Simulation summary

Q: What does DFT-r2SCAN give for AlInPt6Ba2 [R-3m, No. 166]?
A: The plasma frequency is 2.26 eV, the root-mean-square Fermi velocity is 4.99 ×10⁵ m/s, the product of resistivity and mean free path is 51.4 ×10⁻¹⁶ Ω m², the ωp,min is 1.05 eV, the max. plasma freq. is 2.67 eV and the product of resistivity and electron mean free path along the most favourable axis is 38.2 ×10⁻¹⁶ Ω m².

Q: What does DFT-r2SCAN give for Hf2NiAs2 [P63/mmc]?
A: The plasma frequency is 2.40 eV, the root-mean-square Fermi velocity is 5.49 ×10⁵ m/s, the product of resistivity and mean free path is 48.7 ×10⁻¹⁶ Ω m², the ωp,min is 2.39 eV, the max. plasma freq. is 2.41 eV and the product of resistivity and electron mean free path along the most favourable axis is 48.2 ×10⁻¹⁶ Ω m².

Q: What does DFT-r2SCAN give for Pt4RhCa2Ge3 [P-4m2, No. 115]?
A: The plasma frequency is 3.17 eV, the root-mean-square Fermi velocity is 3.65 ×10⁵ m/s, the product of resistivity and mean free path is 19.0 ×10⁻¹⁶ Ω m², the ωp,min is 2.02 eV, the max. plasma freq. is 3.61 eV and the product of resistivity and electron mean free path along the most favourable axis is 14.8 ×10⁻¹⁶ Ω m².

Task: estimate the DFT-r2SCAN result for Co5MnCr2 [I4/mmm, No. 139].
Answer: plasma frequency 2.79 eV, root-mean-square Fermi velocity 2.05 ×10⁵ m/s, product of resistivity and mean free path 15.9 ×10⁻¹⁶ Ω m², ωp,min 1.48 eV, max. plasma freq. 3.25 eV and product of resistivity and electron mean free path along the most favourable axis 12.2 ×10⁻¹⁶ Ω m²

Task: estimate the DFT-r2SCAN result for AlCr2V3 [P4/mmm, No. 123].
Answer: plasma frequency 2.63 eV, root-mean-square Fermi velocity 2.28 ×10⁵ m/s, product of resistivity and mean free path 17.8 ×10⁻¹⁶ Ω m², ωp,min 0.91 eV, max. plasma freq. 3.15 eV and product of resistivity and electron mean free path along the most favourable axis 12.3 ×10⁻¹⁶ Ω m²

Task: estimate the DFT-r2SCAN result for Ba5Ge3F [I4/mcm, No. 140].
Answer: plasma frequency 1.65 eV, root-mean-square Fermi velocity 2.21 ×10⁵ m/s, product of resistivity and mean free path 47.4 ×10⁻¹⁶ Ω m², ωp,min 0.76 eV, max. plasma freq. 1.95 eV and product of resistivity and electron mean free path along the most favourable axis 37.0 ×10⁻¹⁶ Ω m²

Q: What does DFT-r2SCAN give for Al13V [C2/m, No. 12]?
A: The plasma frequency is 4.40 eV, the root-mean-square Fermi velocity is 5.65 ×10⁵ m/s, the product of resistivity and mean free path is 15.8 ×10⁻¹⁶ Ω m², the ωp,min is 3.55 eV, the max. plasma freq. is 5.21 eV and the product of resistivity and electron mean free path along the most favourable axis is 11.8 ×10⁻¹⁶ Ω m².

Q: What does DFT-r2SCAN give for Al3AgZr12 [P4/mmm, No. 123]?
A: The plasma frequency is 2.97 eV, the root-mean-square Fermi velocity is 2.75 ×10⁵ m/s, the product of resistivity and mean free path is 16.9 ×10⁻¹⁶ Ω m², the ωp,min is 2.91 eV, the max. plasma freq. is 2.99 eV and the product of resistivity and electron mean free path along the most favourable axis is 16.4 ×10⁻¹⁶ Ω m².

Q: What does DFT-r2SCAN give for Cu2Pt8Mn [C2/m, No. 12]?
A: The plasma frequency is 2.73 eV, the root-mean-square Fermi velocity is 2.29 ×10⁵ m/s, the product of resistivity and mean free path is 17.7 ×10⁻¹⁶ Ω m², the ωp,min is 2.48 eV, the max. plasma freq. is 2.88 eV and the product of resistivity and electron mean free path along the most favourable axis is 14.7 ×10⁻¹⁶ Ω m².

Task: estimate the DFT-r2SCAN result for LaNi8P2 [C2/m].
Answer: plasma frequency 3.09 eV, root-mean-square Fermi velocity 2.77 ×10⁵ m/s, product of resistivity and mean free path 15.2 ×10⁻¹⁶ Ω m², ωp,min 2.49 eV, max. plasma freq. 3.63 eV and product of resistivity and electron mean free path along the most favourable axis 11.8 ×10⁻¹⁶ Ω m²

Q: What does DFT-r2SCAN give for Ag3Mg6La2 [P-62m, No. 189]?
A: The plasma frequency is 3.56 eV, the root-mean-square Fermi velocity is 3.88 ×10⁵ m/s, the product of resistivity and mean free path is 16.7 ×10⁻¹⁶ Ω m², the ωp,min is 2.96 eV, the max. plasma freq. is 4.52 eV and the product of resistivity and electron mean free path along the most favourable axis is 10.7 ×10⁻¹⁶ Ω m².

Task: estimate the DFT-r2SCAN result for CeNpN3 [Pnma].
Answer: plasma frequency 0.62 eV, root-mean-square Fermi velocity 0.76 ×10⁵ m/s, product of resistivity and mean free path 113 ×10⁻¹⁶ Ω m², ωp,min 0.59 eV, max. plasma freq. 0.66 eV and product of resistivity and electron mean free path along the most favourable axis 96.6 ×10⁻¹⁶ Ω m²

Q: What does r2SCAN+rVV10 give for GaAu2AgTe4 [I-42m, No. 121]?
A: The plasma frequency is 3.51 eV, the root-mean-square Fermi velocity is 4.98 ×10⁵ m/s, the product of resistivity and mean free path is 22.1 ×10⁻¹⁶ Ω m², the ωp,min is 3.28 eV, the max. plasma freq. is 3.61 eV and the product of resistivity and electron mean free path along the most favourable axis is 20.3 ×10⁻¹⁶ Ω m².

Q: What does DFT-r2SCAN give for GaInSr6 [I4/mmm, No. 139]?
A: The plasma frequency is 3.18 eV, the root-mean-square Fermi velocity is 4.93 ×10⁵ m/s, the product of resistivity and mean free path is 25.6 ×10⁻¹⁶ Ω m², the ωp,min is 3.17 eV, the max. plasma freq. is 3.21 eV and the product of resistivity and electron mean free path along the most favourable axis is 24.1 ×10⁻¹⁶ Ω m².

Task: estimate the DFT-r2SCAN result for Ca2Ru2Ga2C [C2/m].
Answer: plasma frequency 3.18 eV, root-mean-square Fermi velocity 3.49 ×10⁵ m/s, product of resistivity and mean free path 18.2 ×10⁻¹⁶ Ω m², ωp,min 2.36 eV, max. plasma freq. 3.53 eV and product of resistivity and electron mean free path along the most favourable axis 14.7 ×10⁻¹⁶ Ω m²

Task: estimate the DFT-r2SCAN result for Sn3CuLa [Cmmm, No. 65].
Answer: plasma frequency 3.09 eV, root-mean-square Fermi velocity 5.21 ×10⁵ m/s, product of resistivity and mean free path 30.4 ×10⁻¹⁶ Ω m², ωp,min 2.03 eV, max. plasma freq. 3.51 eV and product of resistivity and electron mean free path along the most favourable axis 25.3 ×10⁻¹⁶ Ω m²

Task: estimate the DFT-r2SCAN result for Hf2NiN2 [I4/mmm, No. 139].
Answer: plasma frequency 4.93 eV, root-mean-square Fermi velocity 5.80 ×10⁵ m/s, product of resistivity and mean free path 12.3 ×10⁻¹⁶ Ω m², ωp,min 3.80 eV, max. plasma freq. 5.41 eV and product of resistivity and electron mean free path along the most favourable axis 10.9 ×10⁻¹⁶ Ω m²

Q: What does DFT-r2SCAN give for GaMg4Ba2Si3 [P-4m2, No. 115]?
A: The plasma frequency is 3.31 eV, the root-mean-square Fermi velocity is 4.92 ×10⁵ m/s, the product of resistivity and mean free path is 26.4 ×10⁻¹⁶ Ω m², the ωp,min is 1.08 eV, the max. plasma freq. is 3.98 eV and the product of resistivity and electron mean free path along the most favourable axis is 19.0 ×10⁻¹⁶ Ω m².

Task: estimate the DFT-r2SCAN result for LaGaSnGe [Pmmm].
Answer: plasma frequency 6.24 eV, root-mean-square Fermi velocity 9.29 ×10⁵ m/s, product of resistivity and mean free path 12.4 ×10⁻¹⁶ Ω m², ωp,min 5.53 eV, max. plasma freq. 6.78 eV and product of resistivity and electron mean free path along the most favourable axis 11.0 ×10⁻¹⁶ Ω m²

Task: estimate the DFT-r2SCAN result for La2CrIr3As4 [P-4m2].
Answer: plasma frequency 2.89 eV, root-mean-square Fermi velocity 3.77 ×10⁵ m/s, product of resistivity and mean free path 25.1 ×10⁻¹⁶ Ω m², ωp,min 1.14 eV, max. plasma freq. 3.44 eV and product of resistivity and electron mean free path along the most favourable axis 18.0 ×10⁻¹⁶ Ω m²

Task: estimate the DFT-r2SCAN result for In3Mg5 [Fmmm, No. 69].
Answer: plasma frequency 7.38 eV, root-mean-square Fermi velocity 11.5 ×10⁵ m/s, product of resistivity and mean free path 11.0 ×10⁻¹⁶ Ω m², ωp,min 6.80 eV, max. plasma freq. 7.97 eV and product of resistivity and electron mean free path along the most favourable axis 9.79 ×10⁻¹⁶ Ω m²

Q: What does DFT-r2SCAN give for CaNiGe2 [Immm]?
A: The plasma frequency is 3.40 eV, the root-mean-square Fermi velocity is 4.84 ×10⁵ m/s, the product of resistivity and mean free path is 22.9 ×10⁻¹⁶ Ω m², the ωp,min is 2.04 eV, the max. plasma freq. is 4.72 eV and the product of resistivity and electron mean free path along the most favourable axis is 12.3 ×10⁻¹⁶ Ω m².

Q: What does DFT-r2SCAN give for SrZrPt2Ga2 [P-3m1]?
A: The plasma frequency is 4.05 eV, the root-mean-square Fermi velocity is 4.51 ×10⁵ m/s, the product of resistivity and mean free path is 15.2 ×10⁻¹⁶ Ω m², the ωp,min is 3.03 eV, the max. plasma freq. is 4.47 eV and the product of resistivity and electron mean free path along the most favourable axis is 13.3 ×10⁻¹⁶ Ω m².

Task: estimate the DFT-r2SCAN result for IrLaSr2O6 [P21/c, No. 14].
Answer: plasma frequency 0.80 eV, root-mean-square Fermi velocity 1.22 ×10⁵ m/s, product of resistivity and mean free path 106 ×10⁻¹⁶ Ω m², ωp,min 0.70 eV, max. plasma freq. 0.86 eV and product of resistivity and electron mean free path along the most favourable axis 89.8 ×10⁻¹⁶ Ω m²